Simulation summary

At the r2SCAN+rVV10 level, the reaction AlEt3 → AlEt2* + Et* (AlEt3 = triethylaluminium) at a full inhibitor layer of butanethiol (bound by BuSH → C4H9S* + ½ H2; 5.7 per nm²), less one molecule per cell, on clean (0001) facet of Ru (slab cell with a surface area of 1.57 nm²) shows a reacting Al-C distance at the transition state of 3.01 Å, a reacting Al-Ru distance at the transition state of 2.97 Å and a reacting C-Ru distance at the transition state of 2.31 Å.
At the transition-state theory on optB88-vdW//r2SCAN+rVV10 level, the reaction MoOF3* + H2 → MoHF3(OH)* on amorphous Al2O3 with 7.2 OH nm⁻² after the reaction O-H* + MoOF4 → O-MoOF3* + HF (at a gas pressure of 10 Pa, in a 1.11 nm² simulation cell) (remark: not checked against measurements; a lower path may exist; one patch of a glass that a learned potential made; the product can fall back, so it assumes a further step that takes 1 s; the slab has a lower form; with estimated vibrations) shows a log₁₀ of the net reaction rate per surface site (s⁻¹) at 150 °C, side reactions ignored of -25.3, a log₁₀ of the net reaction rate per surface site (s⁻¹) at 250 °C, side reactions ignored of -22.7, a log₁₀ of the net reaction rate per surface site (s⁻¹) at 350 °C, side reactions ignored of -20.9 and a log₁₀ of the net reaction rate per surface site (s⁻¹) at 450 °C, side reactions ignored of -19.7.
At the r2SCAN+rVV10 level, the reaction Ru(EtCp)2 → C14H17Ru* + H* (by C-H scission, on the surface's metal atoms; Ru(EtCp)2 = bis(ethylcyclopentadienyl)ruthenium) at a full inhibitor layer of (dimethylamino)dimethyl(octyl)silane (bound by SiMe2(nOct)(NMe2) → SiC12H28N* + ½ H2; 1.1 per nm²) on clean TiN(100) (slab cell with a surface area of 1.78 nm²) shows a Bader charge of the reacting C atom at the transition state of -0.28 e and a Bader charge of the reacting H atom at the transition state of -0.19 e.
At the r2SCAN+rVV10 level, MoO2Cl2 adsorbed on a full inhibitor layer of 3-hexyne (bound by hexyne + H* → C6H11*; 2.7 per nm²), less one molecule per cell, on amorphous WO3 with 4.1 OH per nm² (a model of tungsten's native oxide) (1.46 nm² cell) (remark: one patch of a glass that a learned potential made) shows a closest approach of the molecule's O to any surface W atom of 3.22 Å, a h(Mo) of the precursor above the uppermost heavy atom of the unperturbed layer of -2.2 Å and a sum of the Bader net atomic charges over the adsorbed molecule of -0.01 e.
At the ωB97M-V//r2SCAN+rVV10 with a CCSD(T) cluster correction level, the reaction Cl* + SiH3Cl → H* + SiH2Cl2 on (2×1)-reconstructed Si0.5Ge0.5(100) with each dimer atom capped by one Cl (slab cell with a surface area of 1.22 nm²) (remark: r2SCAN+rVV10 missed its lab check on barriers; one random arrangement of the alloy) shows an apparent barrier (transition state vs. separated reactants) of 1.38 eV.
At the rev-vdW-DF2//r2SCAN+rVV10 level, H2 adsorbed on AlN(0001), with NH2 on three in four of the top Al atoms and NH3 on the rest, carrying the product of Mo(PhEt)2 → Mo(PhEt)* + PhEt (slab cell with a surface area of 1.00 nm²) (remark: not checked against measurements; its electronic state is in doubt; the polar slab has an unscreened field; the precursor's own reaction is doubtful) shows an energy of molecular adsorption, with negative values meaning bound of -0.08 eV.
According to optB88-vdW//r2SCAN+rVV10, the reaction MoCp2H2 → C10H11Mo* + H* (by C-H scission; MoCp2H2 = bis(cyclopentadienyl)dihydridomolybdenum) at a full inhibitor layer of butanethiol (bound by BuSH → C4H9S* + ½ H2; 6.1 per nm²) on bare W(110) (1.48 nm² cell) (remark: not checked against measurements; from a constrained structure, not a true saddle) has an apparent barrier (transition state vs. separated reactants) of 5.78 eV and an activation barrier from the adsorbed state of 6.28 eV.
According to HSE06-D3(BJ)//r2SCAN+rVV10, the reaction [C7H17NO2Si]H* + Hf(NMe2)4 → [C7H17NO2Si]Hf(NMe2)3* + HNMe2 (Hf(NMe2)4 = tetrakis(dimethylamido)hafnium) at a full inhibitor layer of (3-aminopropyl)triethoxysilane (bound by APTES + H* → SiC7H18NO2* + C2H6O; 1.7 per nm²) on a-HfO2 with a surface OH coverage of 6.7 per nm² (slab cell with a surface area of 1.19 nm²) (remark: not checked against measurements; one patch of a glass that a learned potential made) has an apparent barrier (transition state vs. separated reactants) of -0.11 eV, an activation barrier from the adsorbed state of 0.85 eV, a final-state energy with products adsorbed, relative to reactants at infinite separation of -0.73 eV and a ΔE_rxn (separated reactants → separated products) of -0.34 eV.
At the optB88-vdW//r2SCAN+rVV10 level, the reaction Mo(CO)6 → Mo(CO)5* + CO* on Co(0001), with a full layer of H in fcc hollows (0.84 nm² cell) (remark: not checked against measurements) shows a final-state energy with products adsorbed, relative to reactants at infinite separation of -0.03 eV.
According to rev-vdW-DF2//r2SCAN+rVV10, the reaction [C4H10O3Si]H* + MoCl5 → [C4H10O3Si]MoCl4* + HCl at a full inhibitor layer of butyltrihydroxysilane (bound by Si(nBu)(OH)3 + NH2* → SiC4H11O3* + NH3; 3.4 per nm²) on amorphous Si3N4 with 4.3×10¹⁴ cm⁻² NH2 and 4.3×10¹⁴ cm⁻² NH (slab cell with a surface area of 1.16 nm²) (remark: not checked against measurements; from a constrained structure, not a true saddle; its edge-sharing tetrahedra may be unusually reactive; its electronic state is in doubt; one patch of a glass that a learned potential made; the slab has a lower form) has an activation barrier from the adsorbed state of 1.01 eV.
At the r2SCAN+rVV10 level, the reaction AlCl3 → AlCl2* + Cl* at a full inhibitor layer of aniline (bound by aniline → C6H6N* + ½ H2; 5.4 per nm²) on clean (111) facet of Cu (slab cell with a surface area of 1.48 nm²) (remark: an inhibitor lifts off the surface, over an unknown barrier; includes a rearrangement of the surface) shows a reacting Al-Cl distance at the transition state of 2.75 Å, a reacting Al-Cu distance at the transition state of 4.23 Å and a reacting Cl-Cu distance at the transition state of 3.04 Å.
According to transition-state theory on r2SCAN+rVV10, the reaction O-H* + MoO2Br2 → O-MoO2Br* + HBr on disordered RuO2 adlayer on Ru(0001) with surface OH coverage of 3.8 per nm² (model of native RuOx on Ru) (at a gas pressure of 10 Pa, in a 1.57 nm² simulation cell) (remark: not checked against measurements; one patch of a glass that a learned potential made; the product isn't quite the equation's) has a kB T² d ln k_des/dT for the gaseous product at 250 °C of 0.54 eV, a log10 of the product desorption prefactor in s⁻¹ (250 °C) of 14.7 and a log10[k_des(product) (s⁻¹)] at 250 °C of 9.5.
According to RPBE//r2SCAN+rVV10, an inhibitor layer of (dimethylamino)trimethylsilane (bound by SiMe3(NMe2) → SiC4H12N* + CH3*) on bare W-terminated (0001) surface of WC (slab cell with a surface area of 0.88 nm²) (remark: r2SCAN+rVV10 missed its lab check on layers' densities and losses; another form of the layer is likelier; sensitive to the site; this form may be reached only by further steps) has an incremental reaction energy per molecule from 0 to 1.1 molecules per nm² of -1.02 eV.
According to ωB97M-V//r2SCAN+rVV10, the reaction Cl* + Hf(MeCp)2Me(OMe) → Me* + Hf(MeCp)2Cl(OMe) (Hf(MeCp)2Me(OMe) = methoxo(methyl)bis(methylcyclopentadienyl)hafnium) on α-cristobalite SiO2(101) with 4.9 Cl per nm² (1.63 nm² cell) (remark: not checked against measurements) has a final-state energy with products adsorbed, relative to reactants at infinite separation of -1.95 eV, a ΔE_rxn (separated reactants → separated products) of -1.27 eV and an energy required to desorb the gaseous product of 0.67 eV.
At the transition-state theory on optB88-vdW//r2SCAN+rVV10 level, HfCl4 adsorbed on a full inhibitor layer of (dimethylamino)trimethylsilane (bound by SiMe3(NMe2) → SiC5H14N* + ½ H2; 2.0 per nm²), less one molecule per cell, on clean (111) facet of Rh (at a gas pressure of 10 Pa, in a 0.99 nm² simulation cell) (remark: not checked against measurements; its electronic state is in doubt; r2SCAN+rVV10's magnetism here may be an artefact; with estimated vibrations) shows a log10 of the fractional coverage of physisorbed or chemisorbed intact molecules in equilibrium with the gas at 250 °C, not counting reactions of 0.0.
According to r2SCAN+rVV10, the reaction [C6H5N]H* + InCp → [C6H5N]In* + CpH (InCp = (cyclopentadienyl)indium) at a full inhibitor layer of aniline (bound by aniline → C6H6N* + ½ H2; 2.6 per nm²) on bare Mo(110) (1.54 nm² cell) (remark: an unconfirmed saddle) has a reacting H-C distance at the transition state of 1.34 Å, a reacting In-N distance at the transition state of 2.43 Å, a reacting N-H distance at the transition state of 1.46 Å, a shortest of the 5 reacting In–C distances at the transition state of 2.83 Å and a d(In–C)_TS, longest of 5 reacting pairs of 3.13 Å.
At the rev-vdW-DF2//r2SCAN+rVV10 level, the reaction Si-H* + Mo(PhEt)2 → Si-Mo(PhEt)(PhEt·H)* (Mo(PhEt)2 = bis(ethylbenzene)molybdenum) on H-passivated 4H-SiC(0001) with one H atom per top-layer Si (slab cell with a surface area of 0.98 nm²) (remark: not checked against measurements; a structure isn't fully relaxed; on the hexagonally stacked one of this polytype's two terraces; other bonds change too) shows a final-state energy with products adsorbed, relative to reactants at infinite separation of 2.33 eV.
At the rev-vdW-DF2//r2SCAN+rVV10 level, the reaction Si-H* + Ru(acac)2(CO)2 → Si-Ru(acac)(CO)2* + Hacac (Ru(acac)2(CO)2 = bis(acetylacetonato)dicarbonylruthenium) on Si(100)-(2×1):H with one H per dimer atom (slab cell with a surface area of 2.36 nm²) (remark: not checked against measurements) shows a final-state energy with products adsorbed, relative to reactants at infinite separation of -0.60 eV, a ΔE_rxn (separated reactants → separated products) of -0.58 eV and an energy required to desorb the gaseous product of 0.02 eV.
At the rev-vdW-DF2//r2SCAN+rVV10 level, the reaction Ru(EtCp)2 → C14H17Ru* + H* (by C-H scission; Ru(EtCp)2 = bis(ethylcyclopentadienyl)ruthenium) at a full inhibitor layer of acetic acid (bound by AcOH + OH* → C2H3O2* + H2O; 4.1 per nm²), less one molecule per cell, on amorphous MoO3 with 4.1 OH/nm² (model of the native oxide on Mo) (slab cell with a surface area of 1.46 nm²) (remark: not checked against measurements; a structure isn't fully relaxed; one patch of a glass that a learned potential made; the reference layer relaxed to a lower form) shows a final-state energy with products adsorbed, relative to reactants at infinite separation of -0.10 eV.
At the transition-state theory on r2SCAN+rVV10 level, the reaction Ru(tmm)(CO)3 → Ru(tmm)(CO)2* + CO* (with further changes of bonds; Ru(tmm)(CO)3 = tricarbonyl(trimethylenemethane)ruthenium) on adsorbate-free (111) surface of CoSi2 whose outermost trilayer is Si-Co-Si (at a gas pressure of 10 Pa, in a 1.10 nm² simulation cell) (remark: this method missed its lab check on sticking probabilities; a higher saddle may lie on the way; a lower path may exist; a lower, reacted state exists; includes a rearrangement of the surface; other bonds change too; the adsorbed molecule has a nearly broken bond; the product can fall back, so it assumes a further step that takes 1 s) shows a log₁₀ of the net reaction rate per surface site (s⁻¹) at 150 °C, side reactions ignored of -0.6, a log₁₀ of the net reaction rate per surface site (s⁻¹) at 250 °C, side reactions ignored of 0.3, a log₁₀ of the net reaction rate per surface site (s⁻¹) at 350 °C, side reactions ignored of 0.4 and a log₁₀ of the net reaction rate per surface site (s⁻¹) at 450 °C, side reactions ignored of 0.4.
According to transition-state theory on optB88-vdW//r2SCAN+rVV10, the reaction Ru(tmm)(CO)3 → Ru(tmm)(CO)2* + CO (Ru(tmm)(CO)3 = tricarbonyl(trimethylenemethane)ruthenium) at a full inhibitor layer of (dimethylamino)trimethylsilane (bound by SiMe3(NMe2) + H* → SiC3H9* + C2H7N; 2.8 per nm²), less one molecule per cell, on native cobalt oxide, modelled as wurtzite CoO(0001) with 5.7 bridging OH/nm² (at a gas pressure of 10 Pa, in a 1.40 nm² simulation cell) (remark: not checked against measurements; this method nearly closes the oxide's gap; with estimated vibrations) has a log10(k/s⁻¹) from the adsorbed state at 250 °C of -3.5.
According to transition-state theory on HSE06-D3(BJ)//r2SCAN+rVV10, the reaction Ge-H* + MoCl5 → Ge-MoCl4* + HCl on Ge(100)-(2×1):H with one H per dimer atom (at a gas pressure of 10 Pa, in a 1.28 nm² simulation cell) (remark: r2SCAN+rVV10 missed its lab check on sticking probabilities; an electron probably moves on adsorption; its electronic state is in doubt) has an Arrhenius activation energy for reaction from the adsorbed state (250 °C) of 0.41 eV and a log10(k/s⁻¹) from the adsorbed state at 250 °C of 9.4.
According to ωB97M-V//r2SCAN+rVV10, the reaction Ru(acac)2(CO)2 → RuC12H14O6* (in which its C bonds to the surface's O; Ru(acac)2(CO)2 = bis(acetylacetonato)dicarbonylruthenium) on monoclinic ZrO2(-111), hydroxylated (4.5 bridging OH per nm²) (slab cell with a surface area of 1.33 nm²) (remark: r2SCAN+rVV10 missed its lab check on barriers; the saddle may be that of another motion) has an apparent barrier (transition state vs. separated reactants) of 0.51 eV.
At the transition-state theory on optB88-vdW//r2SCAN+rVV10 (no better than guessing on published processes) level, the initial uptake of bis(ethylcyclopentadienyl)ruthenium with no inhibitor on clean Ru(0001) against amorphous Al2O3 bearing 7.2 F/nm² (P_prec = 10 Pa) (remark: r2SCAN+rVV10 missed its lab check on sticking probabilities; first steps on ideal surfaces, not a film's selectivity; one patch of a glass that a learned potential made; the limits are for a further step that takes 1 s or no time; the slab has a lower form; this approach missed its lab check on selectivity; uptake on Ru(0001) may be too high; uptake on fluorinated Al2O3 may be too low) shows a lower bound of the common logarithm of the ratio of the uptake rate on Ru(0001) to that on fluorinated Al2O3 at 150 °C of 0.0, a lower bound of the common logarithm of the ratio of the uptake rate on Ru(0001) to that on fluorinated Al2O3 at 250 °C of 24.1, a lower bound of the common logarithm of the ratio of the uptake rate on Ru(0001) to that on fluorinated Al2O3 at 350 °C of 21.0, an upper limit of log10[r(Ru(0001))/r(F-terminated Al2O3)] at 150 °C of 37.8, an upper limit of log10[r(Ru(0001))/r(F-terminated Al2O3)] at 250 °C of 34.0 and an upper limit of log10[r(Ru(0001))/r(F-terminated Al2O3)] at 350 °C of 31.4.